| compound | space group | functional | remark | energy of mixing from ZrIr2Pt and HfIr2Pt in the P4/mmm structure [meV/atom] |
|---|---|---|---|---|
| HfIr$_6$Pt$_3$Zr$_2$ | C2/m | rev-vdW-DF2 | doubtful: it includes the strain energy of another functional's geometry | 0.392 |